Computed values

Q: What does HSE06-D3(BJ)//r2SCAN+rVV10 give for the etch step (*C)2(*CH)CH + H(g) → (*C)2CH2 + *CH• (H• breaking the C-C dimer bond) on diamond(100)-2×1 with two H per surface dimer, one on each atom (1.01 nm² cell) (remark: not checked against measurements)?
A: The adsorption energy before reaction (negative if bound) is 0.00 eV and the reaction energy (from the separated reactants to the product) is -0.65 eV.

Q: What does rev-vdW-DF2//r2SCAN+rVV10 give for the ligand transfer F* + HCOOH → HCOO* + HF, which hands HCOO to a top Zn atom (originally bonded to 5 F) on ZnF2(110) (1.65 nm² cell) (remark: not checked against measurements)?
A: The adsorption energy before reaction (negative if bound) is -1.22 eV, the reaction energy (from the separated reactants to the adsorbed products, before desorption) is -0.67 eV and the reaction energy (from the separated reactants to the separated products, in the surface's lowest form found) is -0.49 eV.